DFT results

At the DD-PBE0 on HSE06 geometries level, Mn on Ge's site in rutile GeO2 in P42/mnm (charge -1, spin 2, about D2h symmetry, nucleus: O with 2 Ge at 1.81 Å and 1 Mn at 2.04 Å, 2.04 Å from the atom with the most spin, mean of 2 alike) shows a ¹⁷O hyperfine coupling (A$_{xx}$ + A$_{yy}$ + A$_{zz}$)/3 of -22.0 MHz, a ¹⁷O anisotropic HFCC A$_{aniso}$ (A∥ = A$_{iso}$ + 2A_aniso) of -2.05 MHz, a ¹⁷O quadrupole coupling constant of 6.69 MHz and a Voronoi spin population of the atom of 0.065 electrons.